Sn2Ge3SiN8 [Cm] | r2SCAN | mean electron effective mass: 0.19 electron masses
Mn₄GaAlB₄ [C2/m, no. 12] | PBE | density of states within about 0.2 eV of the Fermi level: 0.543 states/eV per atom | spin polarisation near the Fermi level: 37.36 % | largest spin moment on one atom: 0.450 μB